First-principles data

At the r2SCAN meta-GGA level, an In atom (with a share of the trapped electrons; neighbours O at 2.17, 2.19, 2.26, 2.30 and 2.31 Å; nearest metal In at 2.97 Å; 3.21 Å from the defect) at interstitial H (charge -1; as a hydroxyl; nearest metals Ga at 2.5 Å, Ga at 2.5 Å, Ga at 2.8 Å, Ga at 2.9 Å and In at 3.0 Å) in InGaZnO₄ with an amorphous structure (remark: not checked against measurements; a learned potential made the glass; metals trap two of the electrons, and in HSE06 such forms are almost never as stable as charge +1; includes a lasting rearrangement of the glass; without the cell's charged background, about 0.2 eV higher per unit of positive charge; with the core hole its sign may differ) shows an initial-state In 1s binding-energy shift (relative to its element's mean in the defect-free film) of 0.31 eV and an initial-state In 1s binding-energy shift (relative to the same atom without the defect) of 0.46 eV.